Simulation summary

## wurtzite CdSe (space group P6_3mc), carbon-for-selenium substitution
r2SCAN+rVV10 results
remark: this charge state isn't settled
net atomic charge of C from Bader analysis, defect charge state +2: -0.67 e

## rhombohedral Bi2Te3 (space group R-3m), C on Bi's site
r2SCAN+rVV10 results
net atomic charge of C from Bader analysis, defect charge state 0: -0.97 e
net atomic charge of C from Bader analysis, defect charge state -1: -0.91 e

## ordered Hf0.5Zr0.5O2 (space group Cmmm), carbon interstitial
r²SCAN results
net atomic charge of C from Bader analysis, defect charge state +4: 1.99 e
net atomic charge of C from Bader analysis, defect charge state +2: 1.20 e
net atomic charge of C from Bader analysis, defect charge state 0: 0.13 e
net atomic charge of C from Bader analysis, defect charge state -2: -0.98 e

## wurtzite GaN (space group P63mc), C on N's site
r²SCAN results
net atomic charge of C from Bader analysis, defect charge state 0: -1.50 e
net atomic charge of C from Bader analysis, defect charge state -1: -1.71 e